DFT results

CoRuO3 (C2/m); r2SCAN+U; crystallographic density Dx 5.94 g/cm³; E_hull (compound itself excluded from the hull) 291 meV per atom; total density of states (TDOS) at EF 0.35 per eV per atom